| formula | space group | theory | L* | CIELAB red-green coordinate a* | b* value | C*_ab |
|---|---|---|---|---|---|---|
| Zr4Au2In5 | P2/m | r2SCAN meta-GGA | 77 | 1 | 1 | 2 |
| La2Au17 | R-3m | r2SCAN meta-GGA | 79 | 6 | 8 | 10 |
| LiPaAsO | P4/nmm | r2SCAN meta-GGA | 64 | -3 | -6 | 7 |
| MgFe6Sn6 | P6/mmm | r2SCAN meta-GGA | 77 | -1 | 0.00 | 1 |
| Pt2SnBi3 | Pm | r2SCAN+rVV10 | 82 | 0.00 | -2 | 2 |
| Pt6Cu2Al | P42/mnm | r2SCAN meta-GGA | 85 | 0.00 | 5 | 5 |
| NiSn4 | Ccce | r2SCAN meta-GGA | 88 | 2 | 0.00 | 2 |
| Sr3Cu2In7 | R-3m | r2SCAN meta-GGA | 84 | 0.00 | 3 | 3 |